First-principles data

Calculations on As2 Ge2 S7 in P2$_1$/c with r²SCAN with the gap of HSE06, with independent particles yield an optical constant k of the film at 193 nm of 1.43 and a film refractive index at 193 nm of 2.46.

With r²SCAN, we obtain for C2 Pa1 in I4/mmm a mean atomic volume of 13.3 Å^3/atom.

With r²SCAN+rVV10, we obtain for Al1 As3 In4 Li2 Se4 in Cmc2$_1$ a calculated density of 4.73 g/cc, a formation energy ΔE$_{cp}$ relative to the most competing phases of 27 meV atom⁻¹ and a cohesive energy of the solid of 3.46 eV atom⁻¹.

Calculations on a (10$\bar{1}$8)-oriented Pt1 S4 Se4 Sn3 surface in P$\bar{3}$m1 with r²SCAN+rVV10 yield a surface energy of 0.49 J/m².